First-principles data

With DFT-PBEsol, we obtain for KLuSe2 [P-3m1, #164] an E_form of -1.68 eV/atom. Calculations on HfCuGeSi [P4/nmm, #129] with DFT-HSE06 yield an E_form of -0.46 eV/atom.